{"compound": "β-HgCrO4", "method": "DD-r²SCANH with spin-orbit coupling", "DD-r2SCANH minimum direct gap minus fundamental gap [eV]": 0.00}
{"compound": "ordered In0.5Al0.5P", "space_group": "Pna21", "method": "DD-r²SCANH with spin-orbit coupling", "DD-r2SCANH minimum direct gap minus fundamental gap [eV]": 0.00}
{"compound": "SrTa2O6", "space_group": "P4/mmm", "method": "DD-r²SCANH with spin-orbit coupling", "DD-r2SCANH minimum direct gap minus fundamental gap [eV]": 0.52}
{"compound": "GeClF3", "space_group": "R3m", "method": "DD-r²SCANH with spin-orbit coupling", "DD-r2SCANH minimum direct gap minus fundamental gap [eV]": 0.02}
{"compound": "Tl4TeO5", "space_group": "P-1", "method": "DD-r²SCANH with spin-orbit coupling", "DD-r2SCANH minimum direct gap minus fundamental gap [eV]": 0.00}
{"compound": "PbFCl-type SrClF", "method": "DD-r²SCANH with spin-orbit coupling", "DD-r2SCANH minimum direct gap minus fundamental gap [eV]": 0.00}
{"compound": "Li4SrAs2", "space_group": "R-3m", "method": "DD-r²SCANH with spin-orbit coupling", "DD-r2SCANH minimum direct gap minus fundamental gap [eV]": 0.71}
{"compound": "wurtzite LiF", "space_group": "P63mc", "method": "DD-r²SCANH", "DD-r2SCANH minimum direct gap minus fundamental gap [eV]": 0.00}
{"compound": "BaCu2ThTe4", "space_group": "C2/m", "method": "DD-r²SCANH with spin-orbit coupling", "DD-r2SCANH minimum direct gap minus fundamental gap [eV]": 0.27}
{"compound": "Be(BF4)F", "space_group": "P31c", "method": "DD-r²SCANH", "DD-r2SCANH minimum direct gap minus fundamental gap [eV]": 0.00}
{"compound": "LaThO2N", "space_group": "P3m1", "method": "DD-r²SCANH with spin-orbit coupling", "DD-r2SCANH minimum direct gap minus fundamental gap [eV]": 0.05}
{"compound": "Cu2O", "space_group": "Pn-3m", "method": "DD-r²SCANH with spin-orbit coupling", "DD-r2SCANH minimum direct gap minus fundamental gap [eV]": 0.00}
{"compound": "Ra2BiTaO6", "space_group": "R-3", "method": "DD-r²SCANH with spin-orbit coupling", "DD-r2SCANH minimum direct gap minus fundamental gap [eV]": 0.01}
{"compound": "Cs2SrPbI6", "space_group": "P4/mmm", "method": "DD-r²SCANH with spin-orbit coupling", "DD-r2SCANH minimum direct gap minus fundamental gap [eV]": 0.00}
{"compound": "CsRbPa2Se6", "space_group": "Fm-3m", "method": "DD-r²SCANH with spin-orbit coupling", "DD-r2SCANH minimum direct gap minus fundamental gap [eV]": 0.00}
{"compound": "CaCdHf2O6", "space_group": "Pmn21", "method": "DD-r²SCANH with spin-orbit coupling", "DD-r2SCANH minimum direct gap minus fundamental gap [eV]": 0.00}
{"compound": "MgS2O7", "space_group": "C2", "method": "DD-r²SCANH", "DD-r2SCANH minimum direct gap minus fundamental gap [eV]": 0.00}
{"compound": "RbCuHfS3", "space_group": "Cmcm", "method": "DD-r²SCANH with spin-orbit coupling", "DD-r2SCANH minimum direct gap minus fundamental gap [eV]": 0.01}
{"compound": "CsIrS2", "space_group": "P63/mmc", "method": "DD-r²SCANH with spin-orbit coupling", "DD-r2SCANH minimum direct gap minus fundamental gap [eV]": 0.11}
{"compound": "LuYO3", "space_group": "Cm", "method": "DD-r²SCANH with spin-orbit coupling", "DD-r2SCANH minimum direct gap minus fundamental gap [eV]": 0.18}
{"compound": "Pb2MgTeO6", "space_group": "Fm-3m", "method": "DD-r²SCANH with spin-orbit coupling", "DD-r2SCANH minimum direct gap minus fundamental gap [eV]": 0.00}
{"compound": "Ca2La2N3I", "space_group": "R-3m", "method": "DD-r²SCANH with spin-orbit coupling", "DD-r2SCANH minimum direct gap minus fundamental gap [eV]": 0.00}
{"compound": "TlCu2NbS4", "space_group": "Ama2", "method": "DD-r²SCANH with spin-orbit coupling", "DD-r2SCANH minimum direct gap minus fundamental gap [eV]": 0.00}
{"compound": "SrThO3", "space_group": "Pnma", "method": "DD-r²SCANH with spin-orbit coupling", "DD-r2SCANH minimum direct gap minus fundamental gap [eV]": 0.00}
{"compound": "KLa2CuS6", "space_group": "C2/c", "method": "DD-r²SCANH with spin-orbit coupling", "DD-r2SCANH minimum direct gap minus fundamental gap [eV]": 0.06}
{"compound": "Ca2TiGeO6", "space_group": "R-3", "method": "DD-r²SCANH with spin-orbit coupling", "DD-r2SCANH minimum direct gap minus fundamental gap [eV]": 0.00}
{"compound": "Li2BaSnS4", "space_group": "I-42m", "method": "DD-r²SCANH with spin-orbit coupling", "DD-r2SCANH minimum direct gap minus fundamental gap [eV]": 0.00}
{"compound": "NaLaTiO4", "space_group": "Ama2", "method": "DD-r²SCANH with spin-orbit coupling", "DD-r2SCANH minimum direct gap minus fundamental gap [eV]": 0.13}
{"compound": "rhombohedral CsGeBr3", "method": "DD-r²SCANH with spin-orbit coupling", "DD-r2SCANH minimum direct gap minus fundamental gap [eV]": 0.00}
{"compound": "Be(BF4)2", "space_group": "P-4", "method": "DD-r²SCANH", "DD-r2SCANH minimum direct gap minus fundamental gap [eV]": 0.06}
{"compound": "Cs2P4O11", "space_group": "C2", "method": "DD-r²SCANH with spin-orbit coupling", "DD-r2SCANH minimum direct gap minus fundamental gap [eV]": 0.09}
{"compound": "Li2MgZrO4", "space_group": "I-4m2", "method": "DD-r²SCANH with spin-orbit coupling", "DD-r2SCANH minimum direct gap minus fundamental gap [eV]": 0.23}